r2SCAN+rVV10 predicts that the etch step (*Si)3Si• + HCl(g) → (*Si)3SiCl + H(g) (the dangling bond taking Cl from HCl) on Si(111) with one F bonded to every outermost Si atom (1.15 nm² supercell) has a length of the new Si-Cl bond in the product of 2.06 Å.
r2SCAN+rVV10 gives the etch step (*O)3SiF + Cl2(g) → (*O)2SiClF + *OCl (Cl2 breaking the Si-O back bond) on amorphous SiO2 with a surface OH concentration of 4.1 × 10¹⁴ cm⁻² (central Si with r(Si–F) = 1.58 Å and r(Si–O) = 1.60, 1.61, 1.63 Å before reaction, scissile bond 1.63 Å, A_cell = 1.45 nm²) (remark: one patch of a glass that a learned potential made; one site of one small amorphous model; the reference surface relaxed to a lower form; the surface is metastable, as it has a lower form) a length of the new Si-Cl bond in the product of 2.02 Å and a length of the new O-Cl bond in the product of 1.69 Å.